DFT results

TmRh2Ge2 (thulium rhodium germanide) (I4/mmm, no. 139) by r2SCAN → unscreened intraband plasma energy 4.20 eV, smallest eigenvalue of the unscreened plasma frequency tensor 3.53 eV, ħω of the lowest plasmon 15.46 eV, negative of the ratio of the real to the imaginary part of the permittivity at 633 nm 0.05, absorptance averaged over the solar spectrum in the opaque limit 44 %, visible light transmission (VLT) through a 10 nm film 29 %
CaMg8Ni4 (I4/mmm) by r2SCAN → unscreened intraband plasma energy 4.59 eV, smallest eigenvalue of the unscreened plasma frequency tensor 3.74 eV, ħω of the lowest plasmon 11.91 eV, negative of the ratio of the real to the imaginary part of the permittivity at 633 nm 0.20, absorptance averaged over the solar spectrum in the opaque limit 32 %, visible light transmission (VLT) through a 10 nm film 21 %
Pd<sub>8</sub>Bi<sub>2</sub>Se (C2/m) by r2SCAN → unscreened intraband plasma energy 3.81 eV, smallest eigenvalue of the unscreened plasma frequency tensor 2.83 eV, negative of the ratio of the real to the imaginary part of the permittivity at 633 nm 0.10, absorptance averaged over the solar spectrum in the opaque limit 40 %, visible light transmission (VLT) through a 10 nm film 23 %, width of the photon-energy range with hyperbolic dispersion 0.00 eV
MgPtIn (P-62m) by r2SCAN → unscreened intraband plasma energy 5.72 eV, smallest eigenvalue of the unscreened plasma frequency tensor 4.86 eV, ħω of the lowest plasmon 12.42 eV, negative of the ratio of the real to the imaginary part of the permittivity at 633 nm 1.0, absorptance averaged over the solar spectrum in the opaque limit 27 %, visible light transmission (VLT) through a 10 nm film 26 %
YbCd(OH)2Br2 (P3m1) by r²SCAN+rVV10 → unscreened intraband plasma energy 0.94 eV, smallest eigenvalue of the unscreened plasma frequency tensor 0.28 eV, ħω of the lowest plasmon 0.85 eV, width of the transparent region above the plasmon frequency 0.00 eV, absorptance averaged over the solar spectrum in the opaque limit 88 %, visible light transmission (VLT) through a 10 nm film 88 %
Hg4Br (C2/m) by r²SCAN+rVV10 → unscreened intraband plasma energy 4.09 eV, smallest eigenvalue of the unscreened plasma frequency tensor 2.76 eV, ħω of the lowest plasmon 7.48 eV, onset of interband transitions 0.57 eV, absorptance averaged over the solar spectrum in the opaque limit 54 %, visible light transmission (VLT) through a 10 nm film 31 %
Au<sub>6</sub>ZnIn (Fmmm) by r2SCAN → unscreened intraband plasma energy 8.12 eV, smallest eigenvalue of the unscreened plasma frequency tensor 7.60 eV, negative of the ratio of the real to the imaginary part of the permittivity at 633 nm 2.2, absorptance averaged over the solar spectrum in the opaque limit 19 %, visible light transmission (VLT) through a 10 nm film 44 %, width of the photon-energy range with hyperbolic dispersion 0.00 eV
Sc<sub>6</sub>ZnIn (P4/mmm) by r2SCAN → unscreened intraband plasma energy 2.48 eV, smallest eigenvalue of the unscreened plasma frequency tensor 2.33 eV, ħω of the lowest plasmon 12.97 eV, negative of the ratio of the real to the imaginary part of the permittivity at 633 nm 0.49, absorptance averaged over the solar spectrum in the opaque limit 43 %, visible light transmission (VLT) through a 10 nm film 39 %
ZrNbPd (P4/nmm) by r2SCAN → unscreened intraband plasma energy 4.17 eV, smallest eigenvalue of the unscreened plasma frequency tensor 3.96 eV, ħω of the lowest plasmon 10.38 eV, negative of the ratio of the real to the imaginary part of the permittivity at 633 nm 0.03, absorptance averaged over the solar spectrum in the opaque limit 40 %, visible light transmission (VLT) through a 10 nm film 21 %
LaNiIrGe<sub>2</sub> (P4/nmm) by r2SCAN → unscreened intraband plasma energy 3.77 eV, smallest eigenvalue of the unscreened plasma frequency tensor 2.17 eV, ħω of the lowest plasmon 15.59 eV, absorptance averaged over the solar spectrum in the opaque limit 48 %, visible light transmission (VLT) through a 10 nm film 26 %, width of the photon-energy range with hyperbolic dispersion 0.00 eV
Nb<sub>3</sub>C<sub>2</sub>S (P6<sub>3</sub>/mmc) by r2SCAN → unscreened intraband plasma energy 4.64 eV, ħω of the lowest plasmon 23.20 eV, negative of the ratio of the real to the imaginary part of the permittivity at 633 nm 0.61, absorptance averaged over the solar spectrum in the opaque limit 32 %, visible light transmission (VLT) through a 10 nm film 20 %, width of the photon-energy range with hyperbolic dispersion 0.00 eV
Ba<sub>2</sub>Pt<sub>4</sub>AgGa<sub>3</sub> (P-4m2) by r2SCAN → unscreened intraband plasma energy 4.28 eV, smallest eigenvalue of the unscreened plasma frequency tensor 2.84 eV, ħω of the lowest plasmon 11.61 eV, negative of the ratio of the real to the imaginary part of the permittivity at 633 nm 0.28, absorptance averaged over the solar spectrum in the opaque limit 40 %, visible light transmission (VLT) through a 10 nm film 35 %
BaRh<sub>2</sub>B<sub>2</sub> (I4/mmm) by r2SCAN → unscreened intraband plasma energy 3.16 eV, smallest eigenvalue of the unscreened plasma frequency tensor 2.38 eV, ħω of the lowest plasmon 12.09 eV, absorptance averaged over the solar spectrum in the opaque limit 58 %, visible light transmission (VLT) through a 10 nm film 39 %, width of the photon-energy range with hyperbolic dispersion 0.00 eV
Cu<sub>6</sub>Zn<sub>5</sub>Ga (Cmmm) by r2SCAN → unscreened intraband plasma energy 8.92 eV, smallest eigenvalue of the unscreened plasma frequency tensor 8.74 eV, ħω of the lowest plasmon 13.75 eV, negative of the ratio of the real to the imaginary part of the permittivity at 633 nm 2.0, absorptance averaged over the solar spectrum in the opaque limit 21 %, visible light transmission (VLT) through a 10 nm film 44 %
CaPd2Bi2 (P21/m) by r2SCAN → unscreened intraband plasma energy 3.92 eV, smallest eigenvalue of the unscreened plasma frequency tensor 2.66 eV, ħω of the lowest plasmon 11.02 eV, negative of the ratio of the real to the imaginary part of the permittivity at 633 nm 0.21, absorptance averaged over the solar spectrum in the opaque limit 43 %, visible light transmission (VLT) through a 10 nm film 38 %
EuRu<sub>2</sub>Ge<sub>2</sub> (I4/mmm) by r2SCAN → unscreened intraband plasma energy 3.10 eV, smallest eigenvalue of the unscreened plasma frequency tensor 3.04 eV, absorptance averaged over the solar spectrum in the opaque limit 51 %, visible light transmission (VLT) through a 10 nm film 31 %, average interband contribution to Im(ε) in the 800–2500 nm range 26
V<sub>4</sub>Mo<sub>3</sub>Pt (P4/mmm) by r2SCAN → unscreened intraband plasma energy 3.64 eV, smallest eigenvalue of the unscreened plasma frequency tensor 3.55 eV, ħω of the lowest plasmon 11.33 eV, negative of the ratio of the real to the imaginary part of the permittivity at 633 nm 0.23, absorptance averaged over the solar spectrum in the opaque limit 33 %, visible light transmission (VLT) through a 10 nm film 14 %
Ca<sub>2</sub>LaY (P4mm) by r2SCAN → unscreened intraband plasma energy 1.97 eV, smallest eigenvalue of the unscreened plasma frequency tensor 1.43 eV, ħω of the lowest plasmon 9.66 eV, negative of the ratio of the real to the imaginary part of the permittivity at 633 nm 0.54, absorptance averaged over the solar spectrum in the opaque limit 37 %, visible light transmission (VLT) through a 10 nm film 34 %
Y<sub>3</sub>AlSi<sub>3</sub> (Cmcm) by r2SCAN → unscreened intraband plasma energy 3.00 eV, smallest eigenvalue of the unscreened plasma frequency tensor 2.65 eV, ħω of the lowest plasmon 15.18 eV, absorptance averaged over the solar spectrum in the opaque limit 50 %, visible light transmission (VLT) through a 10 nm film 27 %, width of the photon-energy range with hyperbolic dispersion 0.00 eV
YAg<sub>6</sub>Si<sub>2</sub> (P4/mmm) by r2SCAN → unscreened intraband plasma energy 5.21 eV, smallest eigenvalue of the unscreened plasma frequency tensor 4.98 eV, ħω of the lowest plasmon 10.81 eV, negative of the ratio of the real to the imaginary part of the permittivity at 633 nm 0.76, absorptance averaged over the solar spectrum in the opaque limit 34 %, visible light transmission (VLT) through a 10 nm film 38 %
Zr<sub>6</sub>MoIn (R-3) by r2SCAN → unscreened intraband plasma energy 2.60 eV, smallest eigenvalue of the unscreened plasma frequency tensor 2.41 eV, ħω of the lowest plasmon 16.07 eV, negative of the ratio of the real to the imaginary part of the permittivity at 633 nm 0.13, absorptance averaged over the solar spectrum in the opaque limit 38 %, visible light transmission (VLT) through a 10 nm film 19 %
Y<sub>2</sub>In<sub>9</sub>Sn (P4/mmm) by r2SCAN → unscreened intraband plasma energy 5.33 eV, smallest eigenvalue of the unscreened plasma frequency tensor 5.20 eV, ħω of the lowest plasmon 11.92 eV, negative of the ratio of the real to the imaginary part of the permittivity at 633 nm 1.1, absorptance averaged over the solar spectrum in the opaque limit 21 %, visible light transmission (VLT) through a 10 nm film 16 %
rhodium dioxide (Pa-3) by r2SCAN → unscreened intraband plasma energy 2.42 eV, ħω of the lowest plasmon 10.31 eV, absorptance averaged over the solar spectrum in the opaque limit 62 %, visible light transmission (VLT) through a 10 nm film 55 %, average interband contribution to Im(ε) in the 800–2500 nm range 16
Cu<sub>3</sub>Au<sub>2</sub>Zn<sub>4</sub> (C2/m) by r2SCAN → unscreened intraband plasma energy 8.54 eV, smallest eigenvalue of the unscreened plasma frequency tensor 8.02 eV, negative of the ratio of the real to the imaginary part of the permittivity at 633 nm 1.8, absorptance averaged over the solar spectrum in the opaque limit 19 %, visible light transmission (VLT) through a 10 nm film 36 %, width of the photon-energy range with hyperbolic dispersion 0.00 eV
ScZrPt<sub>2</sub>Zn<sub>2</sub> (P-3m1) by r2SCAN → unscreened intraband plasma energy 4.78 eV, smallest eigenvalue of the unscreened plasma frequency tensor 4.68 eV, ħω of the lowest plasmon 12.88 eV, negative of the ratio of the real to the imaginary part of the permittivity at 633 nm 0.06, absorptance averaged over the solar spectrum in the opaque limit 39 %, visible light transmission (VLT) through a 10 nm film 29 %
Hf<sub>3</sub>Ir<sub>2</sub>Sn<sub>3</sub> (P-62m) by r2SCAN → unscreened intraband plasma energy 3.69 eV, smallest eigenvalue of the unscreened plasma frequency tensor 3.27 eV, ħω of the lowest plasmon 15.78 eV, absorptance averaged over the solar spectrum in the opaque limit 41 %, visible light transmission (VLT) through a 10 nm film 19 %, width of the photon-energy range with hyperbolic dispersion 0.00 eV
La<sub>2</sub>Pd<sub>3</sub>PtSn<sub>4</sub> (P-4m2) by r2SCAN → unscreened intraband plasma energy 4.66 eV, smallest eigenvalue of the unscreened plasma frequency tensor 3.84 eV, ħω of the lowest plasmon 12.33 eV, negative of the ratio of the real to the imaginary part of the permittivity at 633 nm 0.44, absorptance averaged over the solar spectrum in the opaque limit 42 %, visible light transmission (VLT) through a 10 nm film 40 %
Nb<sub>14</sub>RhGa (Cmmm) by r2SCAN → unscreened intraband plasma energy 4.58 eV, smallest eigenvalue of the unscreened plasma frequency tensor 3.77 eV, ħω of the lowest plasmon 11.75 eV, negative of the ratio of the real to the imaginary part of the permittivity at 633 nm 0.37, absorptance averaged over the solar spectrum in the opaque limit 31 %, visible light transmission (VLT) through a 10 nm film 18 %
La<sub>2</sub>Pt<sub>2</sub>Al (C2/c) by r2SCAN → unscreened intraband plasma energy 2.62 eV, smallest eigenvalue of the unscreened plasma frequency tensor 2.39 eV, ħω of the lowest plasmon 12.35 eV, negative of the ratio of the real to the imaginary part of the permittivity at 633 nm 0.40, absorptance averaged over the solar spectrum in the opaque limit 41 %, visible light transmission (VLT) through a 10 nm film 30 %
Ba<sub>2</sub>Rh<sub>5</sub>As<sub>4</sub> (Fmmm) by r2SCAN → unscreened intraband plasma energy 3.09 eV, smallest eigenvalue of the unscreened plasma frequency tensor 2.34 eV, ħω of the lowest plasmon 11.96 eV, absorptance averaged over the solar spectrum in the opaque limit 49 %, visible light transmission (VLT) through a 10 nm film 33 %, width of the photon-energy range with hyperbolic dispersion 0.00 eV
Y<sub>5</sub>Zr<sub>3</sub> (Cmmm) by r2SCAN → unscreened intraband plasma energy 2.90 eV, smallest eigenvalue of the unscreened plasma frequency tensor 2.68 eV, ħω of the lowest plasmon 13.75 eV, negative of the ratio of the real to the imaginary part of the permittivity at 633 nm 0.20, absorptance averaged over the solar spectrum in the opaque limit 38 %, visible light transmission (VLT) through a 10 nm film 27 %
Fe3CuAl4 (P4/mmm) by r2SCAN → unscreened intraband plasma energy 3.26 eV, smallest eigenvalue of the unscreened plasma frequency tensor 2.13 eV, negative of the ratio of the real to the imaginary part of the permittivity at 633 nm 0.06, absorptance averaged over the solar spectrum in the opaque limit 44 %, visible light transmission (VLT) through a 10 nm film 27 %, average interband contribution to Im(ε) in the 800–2500 nm range 38